Computed values

At the r2SCAN meta-GGA level, Bi1 O4 Sb1 (space group P1, no. 1) shows an effective mass of electrons of 0.99 mₑ.